r²SCAN+rVV10 predicts that the carbon interstitial in tetragonal TaTe4 (tantalum tetratelluride) [P4/ncc] has a ΔV on adding one C atom of 8.2 Å³ and a change in total magnetization of the cell upon insertion of one C atom of 0.00 μ_B.
r²SCAN gives the carbon interstitial in columbite-type magnesium metavanadate a ΔV on adding one C atom of 10.1 Å³ and a change in total magnetization of the cell upon insertion of one C atom of 4 μ_B.
r²SCAN predicts that the carbon interstitial in tetragonal Zr3SiO8 [I-42m] has a ΔV on adding one C atom of 15.4 Å³ and a change in total magnetization of the cell upon insertion of one C atom of 0.00 μ_B.
r²SCAN gives the carbon interstitial in hexagonal InHf2N [P63/mmc] a ΔV on adding one C atom of 14.7 Å³ and a change in total magnetization of the cell upon insertion of one C atom of 0.00 μ_B.
GGA-PBEsol gives the carbon interstitial in orthorhombic Nb8SrO14 [Pbam] a ΔV on adding one C atom of 9.9 Å³ and a change in total magnetization of the cell upon insertion of one C atom of 0.00 μ_B.
r²SCAN gives the carbon interstitial in orthorhombic Mg4Sr3Si4 [Immm] a ΔV on adding one C atom of 13.0 Å³ and a change in total magnetization of the cell upon insertion of one C atom of 0.35 μ_B.
r²SCAN gives interstitial C in Hf2Al4C5 [R-3m] a ΔV on adding one C atom of 3.8 Å³ and a change in total magnetization of the cell upon insertion of one C atom of 0.00 μ_B.
r²SCAN gives the carbon interstitial in pyrochlore Ru2Lu2O7 a ΔV on adding one C atom of 6.3 Å³ and a change in total magnetization of the cell upon insertion of one C atom of 2 μ_B.